First-principles data

With DFT (r2SCAN), we obtain for tetragonal Sn$_{2}$ZnIr$_{2}$Ti$_{2}$ in P$\bar{4}$m2, no. 115 a magnetic moment of 0.00 μB per atom.

Calculations on orthorhombic Nb$_{4}$AgLaO$_{12}$ in Pmc2$_{1}$, no. 26 with DFT (r2SCAN) yield a magnetic moment of 0.00 μB per atom.

With DFT (r2SCAN), we obtain for P2O5 in P321 a magnetic moment of 0.00 μB per atom.

Calculations on orthorhombic NbCuCs$_{2}$Te$_{4}$ in Fddd, no. 70 with r²SCAN+rVV10 yield a magnetic moment of 0.00 μB per atom.

Calculations on TiH2Se4 in P21 with r²SCAN+D4 yield a magnetic moment of 0.00 μB per atom.

With DFT (r2SCAN), we obtain for monoclinic TiZnRb$_{2}$O$_{4}$ in Cc, no. 9 a magnetic moment of 0.00 μB per atom.

Calculations on orthorhombic SbSeI (antimony selenide iodide) in Pnma, no. 62 with r²SCAN+rVV10 yield a magnetic moment of 0.00 μB per atom.

With r²SCAN+rVV10, we obtain for NaTi2CO2 in P-3m1 a magnetic moment of 0.00 μB per atom.

With optB86b-vdW, we obtain for L-antimony(III) oxide fluoride a magnetic moment of 0.00 μB per atom.

Calculations on trigonal PtCd$_{2}$Te$_{2}$Br$_{4}$ in P$\bar{3}$m1, no. 164 with vdW-DF3-opt2 yield a magnetic moment of 0.00 μB per atom.

With DFT (r2SCAN), we obtain for orthorhombic FeCa$_{3}$As$_{3}$ in Pnma, no. 62 a magnetic moment of 0.00 μB per atom.

With DFT (r2SCAN), we obtain for orthorhombic perovskite ScTmO$_{3}$ (remark: 4f moments left out) a magnetic moment of 0.00 μB per atom.

Calculations on rhombohedral TiNa$_{3}$RbS$_{4}$ in R3m, no. 160 with hybrid DFT (HSE06) yield a magnetic moment of 0.00 μB per atom.

Calculations on monoclinic CrLa$_{2}$O$_{6}$ in C2/c, no. 15 with DFT (r2SCAN) yield a magnetic moment of 0.00 μB per atom.

Calculations on orthorhombic RhSbTe in Pmn2$_{1}$, no. 31 with DFT (r2SCAN) yield a magnetic moment of 0.00 μB per atom.

Calculations on monoclinic TaHfYO$_{6}$ in P2$_{1}$/c, no. 14 with hybrid DFT (HSE06) yield a magnetic moment of 0.00 μB per atom.

With DFT (r2SCAN), we obtain for hexagonal Be$_{3}$ScLi$_{2}$Si$_{3}$ in P$\bar{6}$m2, no. 187 a magnetic moment of 0.00 μB per atom.

Calculations on LaScO3 in R3c with DFT (r2SCAN) yield a magnetic moment of 0.00 μB per atom.

With r²SCAN+rVV10, we obtain for cubic RhSbS in P2$_{1}$3, no. 198 a magnetic moment of 0.00 μB per atom.

With DFT (r2SCAN), we obtain for monoclinic Ti$_{3}$NaN$_{4}$ in C2/m, no. 12 a magnetic moment of 0.00 μB per atom.

With DFT (r2SCAN), we obtain for KIrPbH6 in F-43m a magnetic moment of 0.00 μB per atom.

Calculations on LiZrSi in P4/nmm with DFT (r2SCAN) yield a magnetic moment of 0.00 μB per atom.

With r²SCAN+rVV10, we obtain for orthorhombic Au$_{2}$K$_{2}$S$_{3}$ in Cmcm, no. 63 a magnetic moment of 0.00 μB per atom.

With DFT (r2SCAN), we obtain for tetragonal Au$_{2}$LaGe$_{2}$ in I4/mmm, no. 139 a magnetic moment of 0.00 μB per atom.